First-principles data

r²SCAN+rVV10 predicts that MoO2Br2 adsorbed on a full inhibitor layer of bis(dimethylamino)dimethylsilane (bound by SiMe2(NMe2)2 → SiC6H17N2* + ½ H2; 2.0 per nm²), less one molecule per cell, on bare molybdenum(110) (1.54 nm² cell) (remark: not checked against measurements) has a molecular adsorption energy (negative if bound) of -5.97 eV.